DFT results

We ran r2SCAN meta-GGA on Ta₂Nb₂AsBi₃ [Pmm2] and found that its volume is 21.6 Å³ per atom.
We ran HSE06 hybrid DFT on BiInCu [P6₃mc] and found that its volume is 24.0 Å³ per atom.
We ran HISS on In3GaNAs3 [Cm] and found that its volume is 22.9 Å³ per atom.
We ran HSE06 hybrid DFT on Ca5VO6 [C2/m] (+2% uniaxial strain along [010]) (remark: not the ground state) and found that its volume is 13.2 Å³ per atom.